crystal & space group & method & remark & net spin moment [μB/atom] \\
\hline
tetragonal Ga1 Mn1 Rh1 V1 & I-4m2 & r2SCAN & - & 0.40 \\
tetragonal Ba1 Cr1 H8 & I-4m2 & r2SCAN & - & 0.00 \\
cubic Cd1 Dy2 O4 & Fd-3m & r2SCAN & 4f moments left out & 0.00 \\
B2 rubidium chloride & - & r²SCAN0 & - & 0.00 \\
KAgPdI6 & P-31c & r²SCAN+rVV10 & - & 0.00 \\
Lu5Cr3O12 & Pmc21 & r²SCAN+U & - & 0.00 \\
monoclinic Ba2 O6 Sr1 W1 & C2/m & r2SCAN & - & 0.00 \\
NaSr2LaTe4 & P2/m & r2SCAN & - & 0.00 \\